Simulation summary

* rhombohedral CdAlAsSe in R3m, No. 160, H_i, under the most favorable growth conditions for the defect: r2SCAN+rVV10 with HSE06 band edges formation energy with Fermi level in mid gap 1.62 eV
* tetragonal TiSn2O4 in P42/mbc, No. 135, Ti_Sn, under the most favorable growth conditions for the defect: r2SCAN with HSE06 band edges (remark: further charges may be stable) formation energy with Fermi level in mid gap 1.98 eV
* trigonal CsTa3O6(SeO3)2 in P-3m1, No. 164, V_Cs, under the most favorable growth conditions for the defect: r2SCAN with HSE06 band edges (remark: further charges may be stable) formation energy with Fermi level in mid gap 1.04 eV
* GaAl3N4 in P-43m, Nd on Ga's site, in the growth that favours it most: r2SCAN with HSE06 band edges formation energy with Fermi level in mid gap 3.00 eV